Computed values

We ran a search for surface states (r2SCAN+rVV10) on Ag2CdSnTe3S (space group P1) (remark: a learned potential puts a cut that couldn't be used 0.09 J/m² lower; a narrow gap among heavy atoms, without spin-orbit coupling) and found that its calculated energy range of the band gap covered by surface states is 0.16 eV, its calculated extent of occupied surface states into the band gap is 0.16 eV and its calculated extent of unoccupied surface states into the band gap is 0.00 eV.
We ran a search for surface states (r2SCAN) on ilmenite CdTiO3 (face: (1 0 4)) and found that its calculated energy range of the band gap covered by surface states is 0.40 eV, its calculated extent of occupied surface states into the band gap is 0.11 eV and its calculated extent of unoccupied surface states into the band gap is 0.29 eV.
We ran a search for surface states (r2SCAN+rVV10) on silver beryllium tin telluride (Ag2BeSnTe4) (space group I-4) (remark: may differ on a face or cut of like energy) and found that its calculated energy range of the band gap covered by surface states is 0.34 eV, its calculated extent of occupied surface states into the band gap is 0.11 eV and its calculated extent of unoccupied surface states into the band gap is 0.23 eV.
When silver bismuth telluride (Ag3BiTe3) (space group R-3) (face: (0 0 1)) is calculated with a search for surface states (r2SCAN+rVV10) (remark: a narrow gap among heavy atoms, without spin-orbit coupling), the calculated energy range of the band gap covered by surface states is 0.32 eV, the calculated extent of occupied surface states into the band gap is 0.00 eV and the calculated extent of unoccupied surface states into the band gap is 0.32 eV.
When cadmium zinc telluride (CdZn2Te3) (space group Cc) (face: (0 1 0), atoms: as cut) is calculated with a search for surface states (r2SCAN+rVV10), the calculated energy range of the band gap covered by surface states is 0.28 eV, the calculated extent of occupied surface states into the band gap is 0.00 eV and the calculated extent of unoccupied surface states into the band gap is 0.28 eV.
When indium gallium oxide (In3GaO6) (space group R-3) (face: (1 2 2)) is calculated with a search for surface states (r2SCAN) (remark: may differ on a face or cut of like energy), the calculated energy range of the band gap covered by surface states is 0.86 eV, the calculated extent of occupied surface states into the band gap is 0.86 eV and the calculated extent of unoccupied surface states into the band gap is 0.00 eV.
When Ag2MgSiSe4 (space group Pc) is calculated with a search for surface states (r2SCAN), the calculated energy range of the band gap covered by surface states is 0.21 eV, the calculated extent of occupied surface states into the band gap is 0.21 eV and the calculated extent of unoccupied surface states into the band gap is 0.00 eV.
When thallium yttrium oxide (TlY3O6) (space group R-3) is calculated with a search for surface states (r2SCAN) (remark: may differ on a face or cut of like energy), the calculated energy range of the band gap covered by surface states is 2.83 eV.
When Cu2MgSiS4 (space group Pmn21) (face: (0 1 0), atoms: as cut) is calculated with a search for surface states (r2SCAN+rVV10), the calculated energy range of the band gap covered by surface states is 0.23 eV, the calculated extent of occupied surface states into the band gap is 0.00 eV and the calculated extent of unoccupied surface states into the band gap is 0.23 eV.
We ran a search for surface states (r2SCAN) on Ca2Sb2O7 (space group Fd-3m) (remark: may differ on a face or cut of like energy) and found that its calculated energy range of the band gap covered by surface states is 0.56 eV.
When ZnAl2GeN4 (space group Pmn21) (face: (1 1 0)) is calculated with a search for surface states (r2SCAN), the calculated energy range of the band gap covered by surface states is 0.59 eV, the calculated extent of occupied surface states into the band gap is 0.33 eV and the calculated extent of unoccupied surface states into the band gap is 0.26 eV.
We ran a search for surface states (r2SCAN) on Al3O3(PO4) (space group R3m) (face: (1 1 0), atoms: as cut) (remark: a learned potential puts a cut that couldn't be used 0.41 J/m² lower) and found that its calculated energy range of the band gap covered by surface states is 5.12 eV, its calculated extent of occupied surface states into the band gap is 0.72 eV and its calculated extent of unoccupied surface states into the band gap is 4.40 eV.